| Crystal | Space group | Case | Functional | Remark | Result |
|---|---|---|---|---|---|
| MgScNb2N4 | P2/m | - | AM05 | - | DOS within ~0.4 eV of EF 0.349 states/eV per atom |
| orthorhombic ScSe5 | #63 | S_{Se} (3-fold site), 1/30 substitution | r2SCAN+D3(BJ) | doubtful: the cells may differ in a second way, such as a distortion that only some of them made, so their differences needn't come from the stated change | length of lattice vector a 3.780 angstrom; b-axis lattice constant 14.43 angstrom; unit-cell parameter c 11.25 angstrom; average distance from the dopant site to its nearest neighbor 2.248 angstrom; relative variation of the volume per atom -0.254 % |
| orthorhombic Ga5N2P2As | #44 | (100) surface, 3.6 Å thick layer | GAM | doubtful: it includes the strain energy of another functional's geometry | surface formation energy 0.34 J/m² |
| monoclinic In5Al3As8 | #8 | V_{In}^{0} (site 2 of 5), cell size N_atoms = 32 | HSE06 hybrid DFT | doubtful: the moment doesn't fit the electron count, so bands are partly filled on this k-mesh | theoretical width of the largest electronic gap close to EF 0.467 eV; theoretical HOMO-LUMO gap 0.000 eV; net magnetic moment of the simulation cell (spin only) 1.5 μB; largest on-site spin moment 0.313 μB |
| tetragonal Hf5Co4Zn | #123 | - | MACE-MPA-0 (machine-learned potential) | - | E_f -0.35 eV per atom |
| Hf4PdGa | P4/mcc | Au substituting for Pd, 1 in 4 | r2SCAN meta-GGA | - | DOS within ~0.4 eV of EF 0.964 states/eV per atom |
| orthorhombic FeSeO4 (iron(II) selenate) | #31 | - | r2SCAN meta-GGA | not the ground state | net spin moment 0.67 μB/atom |
| monoclinic Fe3Pd2Pt2Ni2 | #8 | - | DFT (PBEsol) | - | net spin moment 1.26 μB/atom |
| LaCuO3 | R-3c | Ta substituting for Cu, 1 in 8 | PET-OMat-S (machine-learned potential) | - | energy of substitution -8.14 eV |
| tetragonal V4Al3 | #139 | (100) surface, 6.2 Å thick layer | DFT (PBEsol) | - | DOS within ~0.2 eV of EF 0.895 states/eV per atom |
| trigonal KLi2LuSb2 | #164 | Hf_{Lu}, 1/4 substitution | DFT (PBEsol) | doubtful: the moment doesn't fit the electron count, so bands are partly filled on this k-mesh | net magnetic moment of the simulation cell (spin only) 0.852 μB; largest on-site spin moment 0.339 μB |
| orthorhombic CoNi2Cu3Al6 | #65 | Pt_{Ni}, 1/4 substitution | HSE12s | - | DOS within ~0.4 eV of EF 0.185 states/eV per atom; spin polarization around the Fermi energy -17.31 % |
| BaInTaO5 | - | (110)-oriented film, approximately 11 Å thick, indexed in the ordered unit cell, with Pb on the outermost Ba sites | HISS | - | theoretical minimum direct energy gap 4.861 eV |
| Co2Cu2Al | R-3m | Ga substituting for Al, 1 in 7 | r2SCAN meta-GGA | - | spin polarization around the Fermi energy -46.26 %; largest on-site spin moment 1.717 μB |
| trigonal Hg5ZnTe6 | #156 | - | r2SCAN+D4 | - | theoretical HOMO-LUMO gap 0.000 eV |
| monoclinic ScBiSe3 | #11 | (010) surface, 7.9 Å thick layer | WC | - | theoretical minimum direct energy gap 1.363 eV |
| monoclinic InAgCu6Ni4Sn4 | #12 | - | r2SCAN meta-GGA | - | density ρ 9.248 g/cc; average distance from each atom to its closest neighbor 2.565 angstrom; length of lattice vector a 15.31 angstrom; b-axis lattice constant 4.315 angstrom; unit-cell parameter c 7.374 angstrom; β (conventional cell) 104.4 ° |
| orthorhombic Ca2AgZn3Sn4 | #21 | Ge_{Sn} (site 2 of 3), 1/12 substitution | optB86b-vdW | - | DOS within ~0.4 eV of EF 0.264 states/eV per atom |
| face-centered cubic ruthenium | - | (110) surface, 12.0 Å thick layer | AM05 | - | DOS within ~0.2 eV of EF 1.186 states/eV per atom |
| monoclinic Li2CaBr4 | #12 | (110) surface, 12.1 Å thick layer | HSE06 hybrid DFT | - | surface formation energy 0.21 J/m² |
| rhombohedral Hf2Zr2WC5 | #160 | Na_{Hf} (site 2 of 2), 1/6 substitution | r2SCAN+SOC | - | DOS within ~0.4 eV of EF 0.325 states/eV per atom |
| tetragonal GdNi4As2 | #136 | - | r2SCAN meta-GGA | - | net spin moment 1.07 μB/atom |
| Ag6SnBi | P4/mmm | - | mBEEF | - | DOS within ~0.4 eV of EF 0.274 states/eV per atom |
| MgScRhPd | F-43m | - | PET-MAD-S 1.6 (machine-learned potential) | - | atomic volume 16.0 Å³/atom |
| scheelite-type hafnium germanate | - | Ru_{Hf}, x_Ru = 25% | r2SCAN meta-GGA | - | net magnetic moment of the simulation cell (spin only) 2 μB |
| FeSbSe | P21/c | - | r2SCAN+rVV10 | - | theoretical minimum direct energy gap 0.791 eV |
| cubic K2MnH6 | #225 | Re_{Mn}, 1/4 substitution | DD-RSH-CAM | doubtful | theoretical width of the largest electronic gap close to EF 3.097 eV |
| hexagonal MoVS2Se2 | #187 | Bi_{Mo}, 1/4 substitution | PBEsol+DMFT | - | highest long-lived on-site d-electron moment in the paramagnetic (PM) phase 0.661 μB; largest instantaneous d-electron local moment 1.887 μB |
| NbS | P-3m1 | Pd substituting for Nb, 1 in 18 | MACE-MPA-0 (machine-learned potential) | - | energy of substitution 1.15 eV |
| ZrPt2Se4Te2 | Cm | sheet, 1 layer | r2SCAN+D3(BJ) | doubtful | valence band maximum below the vacuum level 4.91 eV |
| rhombohedral Nb2Fe3Co | #166 | Pd_{Co}, 1/4 substitution | r2SCAN+rVV10 | - | DOS within ~0.4 eV of EF 1.065 states/eV per atom; spin polarization around the Fermi energy 9.82 %; net magnetic moment of the simulation cell (spin only) 35.17 μB; largest on-site spin moment 2.633 μB |
| monoclinic HfZrTi2Si8 | #6 | V_{Si}^{0} (site 6 of 8), cell size N_atoms = 24 | r2SCAN meta-GGA | - | DOS within ~0.4 eV of EF 0.295 states/eV per atom |